First-principles data

## gallium aluminum nitride GaAl2N3 (Cm)
r2SCAN results
remark: signs depend on the cell's orientation
r51 (ionic): -0.86 pm/V
r11 (ionic): 0.60 pm/V
r13 (ionic): -0.75 pm/V
r21 (ionic): -0.60 pm/V
r33 (ionic): 0.44 pm/V
r62 (ionic): -0.40 pm/V

## Be5Te3Se2 (I-4m2)
r2SCAN results
remark: signs depend on the cell's orientation
r51 (ionic): -0.86 pm/V
r13 (ionic): -0.78 pm/V